Computed values

Calculations on a two-dimensional crystal of NbWSe4 (on the lattice of NbWS4) with GGA-PBEsol yield a work function of 5.42 eV. With r²SCAN+D3(BJ), we obtain for ZnCdGaSc3O8 (R3m, rhombohedral) a shear modulus (Hill average) of 63.67 GPa, a Young's modulus (Hill average) of 169.5 GPa, an elastic constant C11 of 274.4 GPa, an elastic constant C12 of 130.1 GPa and an elastic constant C13 of 108.0 GPa.